Formula	Space group	Case	Method	Remark	Result
BaGe7As6P6	P-1	-	SevenNet-l3i5 (machine-learned potential)	-	volume per atom 24.0 Å³/atom
N₆OP₄	Pnnm, no. 58	(0 1 0) surface plane, 3.4 Å thick	AM05	doubtful: it includes the strain energy of another functional's geometry	γ_surf 1.41 J m⁻²
BNaO₄Ti	I4̄, no. 82	-	HSE06	-	E_f -2.70 eV/atom
BaO₆SrTaY	I4̄, no. 82	-	mBJ	-	electron effective mass m* 0.91 m_0
Zr3VTe8	R-3m	sheet, 1 layer	LDA	-	electronic density of states near the Fermi level (within about 0.2 eV) 0.512 states/eV per atom; spin polarization around the Fermi energy 58.85 %; largest on-site spin moment 1.715 μB
Ni₃P₄PdTi₃	Pm, no. 6	-	PBEsol	-	volume per atom 13.4 Å³/atom
Pt2Zn3Sn2	P63/mmc	-	MS0	-	electronic density of states near the Fermi level (within about 0.4 eV) 0.267 states/eV per atom
CuHf₄Ir₃	I4/mmm, no. 139	point defect Mn_Ir (8-fold site), 1/12 substitution	SOGGA	-	electronic density of states near the Fermi level (within about 0.4 eV) 0.595 states/eV per atom